First-principles data

crystal  symmetry  theory  Drude plasma frequency [eV]  root-mean-square Fermi velocity [×10⁵ m/s]  ρ_0 × λ [×10⁻¹⁶ Ω m²]
Cu4 Sn1 Y1  F-43m  r2SCAN  4.67  4.90  11.7